Simulation summary

Fr2Na2SeTe in Imma, orthorhombic was studied in r2SCAN+D4 (remark: doubtful: it includes the strain energy of another functional's geometry), where its energy of mixing from FrNaTe and FrNaSe in the P4/nmm structure equals 10.99 meV/atom.